Simulation summary

trigonal cadmium zinc telluride CdZnTe<sub>2</sub> (P3m1) / DFT-PBEsol / theoretical band gap 0.53 eV
rhombohedral GeSi<sub>3</sub> (R3m), (11-20)-oriented surface, 5.8 Å film, hydrogen-capped / PET-MAD-S 1.6 (machine-learned potential) / surface energy referenced to the bulk and molecular H<sub>2</sub> 0.278 J m-2
W2CoNi (Pmmm), (110) surface, 6.4 Å film / AM05 / mean density of states in a window of roughly ±0.2 eV centred on E<sub>F</sub> 1.102 states/eV per atom
trigonal Sn<sub>2</sub>SSe<sub>2</sub>Te (P3m1), neutral V<sub>Te</sub>, 24-atom cell / revPBE+D3(BJ) / mean density of states in a window of roughly ±0.4 eV centred on E<sub>F</sub> 0.302 states/eV per atom
orthorhombic zirconium vanadium silicide ZrV<sub>2</sub>Si<sub>6</sub> (C222) / LDA+SOC (remark: doubtful: it includes the strain energy of another functional's geometry) / formation enthalpy -0.52 eV atom⁻¹
tetragonal aluminum indium gallium arsenide AlIn<sub>2</sub>GaAs<sub>4</sub> (P-42m) / DFT-PBE / atomic volume 26.5 Å³/atom
B1 YN, (001)-oriented surface, 4.9 Å film / HSE06@PBE / ionisation energy 3.62 eV
WMo5 (P4/mmm) / DFT-PBEsol / atomic volume 15.4 Å³/atom